First-principles data

When the gas-phase reaction WCl5 + Si(OCH3)(OSiH3)3 → W(OSi(OSiH3)3)Cl4 + CH3Cl (second reactant: a molecular model of a methoxy group; surface modeled: silica) is calculated with transition-state theory with Eckart tunneling on PW6B95-D3(BJ)//ωB97X-D3(BJ) (remark: not checked against measurements; strong spin-orbit coupling is left out), the log10 of the rate constant in cm³ molecule⁻¹ s⁻¹ (100 °C, high-pressure limit) is -25.9, the log10 of the rate constant in cm³ molecule⁻¹ s⁻¹ (200 °C, high-pressure limit) is -23.8, the log10 of the rate constant in cm³ molecule⁻¹ s⁻¹ (300 °C, high-pressure limit) is -22.4 and the log10 of the rate constant in cm³ molecule⁻¹ s⁻¹ (400 °C, high-pressure limit) is -21.3.
When the gas-phase protolysis WOCl4 + HCOOH → WO(HCOO)Cl3 + HCl is calculated with transition-state theory with Eckart tunneling on ωB97M-V//ωB97X-D3(BJ) (remark: this method missed its lab check on rates; overstated, as the saddle lies below the reactants), the log10 of the rate constant in cm³ molecule⁻¹ s⁻¹ (100 °C, high-pressure limit) is -12.7, the log10 of the rate constant in cm³ molecule⁻¹ s⁻¹ (200 °C, high-pressure limit) is -12.9, the log10 of the rate constant in cm³ molecule⁻¹ s⁻¹ (300 °C, high-pressure limit) is -13.0 and the log10 of the rate constant in cm³ molecule⁻¹ s⁻¹ (400 °C, high-pressure limit) is -13.1.
When the gas-phase insertion pathway from MoO2Cl2 + SiF2 to MoO2(SiClF2)Cl is calculated with transition-state theory with Eckart tunneling on CCSD(T)//ωB97X-D3(BJ) (remark: the same calculation in ωB97M-V missed its lab check on rates; a lower saddle may exist; may be far slower at low pressure; its basis overbinds saddles with such heavy atoms, so the barrier is probably too low), the log10 of the rate constant in cm³ molecule⁻¹ s⁻¹ (100 °C, high-pressure limit) is -15.4, the log10 of the rate constant in cm³ molecule⁻¹ s⁻¹ (200 °C, high-pressure limit) is -15.2, the log10 of the rate constant in cm³ molecule⁻¹ s⁻¹ (300 °C, high-pressure limit) is -15.1 and the log10 of the rate constant in cm³ molecule⁻¹ s⁻¹ (400 °C, high-pressure limit) is -15.0.
We ran transition-state theory with Eckart tunneling on ωB97M-V//ωB97X-D3(BJ) on the gas-phase protolysis IrCp(CO)2 + HCl → IrCl(CO)2 + CpH (remark: this method missed its lab check on rates; a lower saddle may exist) and found that its log10 of the rate constant in cm³ molecule⁻¹ s⁻¹ (100 °C, high-pressure limit) is -32.9, its log10 of the rate constant in cm³ molecule⁻¹ s⁻¹ (200 °C, high-pressure limit) is -28.8, its log10 of the rate constant in cm³ molecule⁻¹ s⁻¹ (300 °C, high-pressure limit) is -26.1 and its log10 of the rate constant in cm³ molecule⁻¹ s⁻¹ (400 °C, high-pressure limit) is -24.2.
We ran transition-state theory with Eckart tunneling on r2SCAN-D4//ωB97X-D3(BJ) on the gas-phase reaction MoO2Br2 + Si(OCH3)(OSiH3)3 → MoO(OSi(OSiH3)3)(CH3O)Br2 (second reactant: a molecular model of a methoxy group; surface modeled: silica) (remark: not checked against measurements; part of the path wasn't followed, so the barrier may be higher) and found that its log10 of the rate constant in cm³ molecule⁻¹ s⁻¹ (100 °C, high-pressure limit) is -22.9, its log10 of the rate constant in cm³ molecule⁻¹ s⁻¹ (200 °C, high-pressure limit) is -21.8, its log10 of the rate constant in cm³ molecule⁻¹ s⁻¹ (300 °C, high-pressure limit) is -21.1 and its log10 of the rate constant in cm³ molecule⁻¹ s⁻¹ (400 °C, high-pressure limit) is -20.5.
When the gas-phase abstraction reaction of SiHCl3 with SiH3 to give SiHCl2 and SiH3Cl is calculated with transition-state theory with Eckart tunneling on r2SCAN-D4//ωB97X-D3(BJ), the log10 of the rate constant in cm³ molecule⁻¹ s⁻¹ (100 °C, high-pressure limit) is -22.9, the log10 of the rate constant in cm³ molecule⁻¹ s⁻¹ (200 °C, high-pressure limit) is -20.9, the log10 of the rate constant in cm³ molecule⁻¹ s⁻¹ (300 °C, high-pressure limit) is -19.5 and the log10 of the rate constant in cm³ molecule⁻¹ s⁻¹ (400 °C, high-pressure limit) is -18.5.
When the homogeneous gas-phase protolytic reaction between BBr3 and HCOOH producing BBr2OCHO and HBr is calculated with transition-state theory with Eckart tunneling on PW6B95-D3(BJ)//ωB97X-D3(BJ) (remark: the same calculation in ωB97M-V missed its lab check on rates; overstated, as the saddle lies below the reactants), the log10 of the rate constant in cm³ molecule⁻¹ s⁻¹ (100 °C, high-pressure limit) is -13.7, the log10 of the rate constant in cm³ molecule⁻¹ s⁻¹ (200 °C, high-pressure limit) is -13.9, the log10 of the rate constant in cm³ molecule⁻¹ s⁻¹ (300 °C, high-pressure limit) is -13.9 and the log10 of the rate constant in cm³ molecule⁻¹ s⁻¹ (400 °C, high-pressure limit) is -14.0.
When InCl3 + Si2H6 → InHCl2 + SiH3SiH2Cl (gas-phase ligand exchange) is calculated with transition-state theory with Eckart tunneling on PW6B95-D3(BJ)//ωB97X-D3(BJ) (remark: not checked against measurements), the log10 of the rate constant in cm³ molecule⁻¹ s⁻¹ (100 °C, high-pressure limit) is -23.1, the log10 of the rate constant in cm³ molecule⁻¹ s⁻¹ (200 °C, high-pressure limit) is -21.2, the log10 of the rate constant in cm³ molecule⁻¹ s⁻¹ (300 °C, high-pressure limit) is -19.9 and the log10 of the rate constant in cm³ molecule⁻¹ s⁻¹ (400 °C, high-pressure limit) is -19.0.
When gas-phase silyl group transfer between ScBr3 and Si2H6 producing Sc(SiH3)Br2 and SiH3Br is calculated with transition-state theory with Eckart tunneling on ωB97M-V//ωB97X-D3(BJ) (remark: not checked against measurements), the log10 of the rate constant in cm³ molecule⁻¹ s⁻¹ (100 °C, high-pressure limit) is -28.3, the log10 of the rate constant in cm³ molecule⁻¹ s⁻¹ (200 °C, high-pressure limit) is -25.3, the log10 of the rate constant in cm³ molecule⁻¹ s⁻¹ (300 °C, high-pressure limit) is -23.4 and the log10 of the rate constant in cm³ molecule⁻¹ s⁻¹ (400 °C, high-pressure limit) is -22.0.
When the gas-phase protolysis Pt(MeCp)(CH3)3 + HI → Pt(MeCp)(CH3)2I + CH4 is calculated with transition-state theory with Eckart tunneling on PW6B95-D3(BJ)//ωB97X-D3(BJ) (remark: the same calculation in ωB97M-V missed its lab check on rates), the log10 of the rate constant in cm³ molecule⁻¹ s⁻¹ (100 °C, high-pressure limit) is -25.8, the log10 of the rate constant in cm³ molecule⁻¹ s⁻¹ (200 °C, high-pressure limit) is -23.4, the log10 of the rate constant in cm³ molecule⁻¹ s⁻¹ (300 °C, high-pressure limit) is -21.8 and the log10 of the rate constant in cm³ molecule⁻¹ s⁻¹ (400 °C, high-pressure limit) is -20.6.
We ran transition-state theory with Eckart tunneling on r2SCAN-D4//ωB97X-D3(BJ) on NbF5 + SiH2Cl2 → NbHF4 + SiHCl2F (gas-phase ligand exchange) (remark: not checked against measurements) and found that its log10 of the rate constant in cm³ molecule⁻¹ s⁻¹ (100 °C, high-pressure limit) is -23.2, its log10 of the rate constant in cm³ molecule⁻¹ s⁻¹ (200 °C, high-pressure limit) is -21.5, its log10 of the rate constant in cm³ molecule⁻¹ s⁻¹ (300 °C, high-pressure limit) is -20.3 and its log10 of the rate constant in cm³ molecule⁻¹ s⁻¹ (400 °C, high-pressure limit) is -19.4.
We ran transition-state theory with Eckart tunneling on ωB97M-V//ωB97X-D3(BJ) on the Si(CH3)3 + H2 abstraction channel of the gas-phase H + SiH(CH3)3 reaction (remark: a lower saddle may exist) and found that its log10 of the rate constant in cm³ molecule⁻¹ s⁻¹ (100 °C, high-pressure limit) is -12.1, its log10 of the rate constant in cm³ molecule⁻¹ s⁻¹ (200 °C, high-pressure limit) is -11.7, its log10 of the rate constant in cm³ molecule⁻¹ s⁻¹ (300 °C, high-pressure limit) is -11.4 and its log10 of the rate constant in cm³ molecule⁻¹ s⁻¹ (400 °C, high-pressure limit) is -11.2.
When the gas-phase reaction MoO2Br2 + SiF(OSiH3)3 → MoO(OSi(OSiH3)3)Br2F (second reactant: a molecular model of a fluoride; surface modeled: silica) is calculated with transition-state theory with Eckart tunneling on ωB97M-V//ωB97X-D3(BJ) (remark: not checked against measurements; part of the path wasn't followed, so the barrier may be higher), the log10 of the rate constant in cm³ molecule⁻¹ s⁻¹ (100 °C, high-pressure limit) is -28.7, the log10 of the rate constant in cm³ molecule⁻¹ s⁻¹ (200 °C, high-pressure limit) is -26.2, the log10 of the rate constant in cm³ molecule⁻¹ s⁻¹ (300 °C, high-pressure limit) is -24.5 and the log10 of the rate constant in cm³ molecule⁻¹ s⁻¹ (400 °C, high-pressure limit) is -23.3.
When the InCl2 + HCl abstraction channel of the gas-phase H + InCl3 reaction is calculated with transition-state theory with Eckart tunneling on ωB97M-V//ωB97X-D3(BJ) (remark: overstated, as the saddle lies below the reactants), the log10 of the rate constant in cm³ molecule⁻¹ s⁻¹ (100 °C, high-pressure limit) is -11.2, the log10 of the rate constant in cm³ molecule⁻¹ s⁻¹ (200 °C, high-pressure limit) is -11.0, the log10 of the rate constant in cm³ molecule⁻¹ s⁻¹ (300 °C, high-pressure limit) is -10.8 and the log10 of the rate constant in cm³ molecule⁻¹ s⁻¹ (400 °C, high-pressure limit) is -10.7.
When the gas-phase reaction WF6 + Si(OOH)(OSiH3)3 → W(OOSi(OSiH3)3)F5 + HF (second reactant: a molecular model of a hydroperoxide; surface modeled: silica) is calculated with transition-state theory with Eckart tunneling on r2SCAN-D4//ωB97X-D3(BJ) (remark: not checked against measurements), the log10 of the rate constant in cm³ molecule⁻¹ s⁻¹ (100 °C, high-pressure limit) is -24.3, the log10 of the rate constant in cm³ molecule⁻¹ s⁻¹ (200 °C, high-pressure limit) is -22.6, the log10 of the rate constant in cm³ molecule⁻¹ s⁻¹ (300 °C, high-pressure limit) is -21.5 and the log10 of the rate constant in cm³ molecule⁻¹ s⁻¹ (400 °C, high-pressure limit) is -20.7.
We ran transition-state theory with Eckart tunneling on CCSD(T)//ωB97X-D3(BJ) on SiHCl3 + SiH(CH3)3 → SiH2Cl2 + SiCl(CH3)3 (gas-phase ligand exchange) (remark: not checked against measurements) and found that its log10 of the rate constant in cm³ molecule⁻¹ s⁻¹ (100 °C, high-pressure limit) is -38.4, its log10 of the rate constant in cm³ molecule⁻¹ s⁻¹ (200 °C, high-pressure limit) is -33.4, its log10 of the rate constant in cm³ molecule⁻¹ s⁻¹ (300 °C, high-pressure limit) is -30.1 and its log10 of the rate constant in cm³ molecule⁻¹ s⁻¹ (400 °C, high-pressure limit) is -27.8.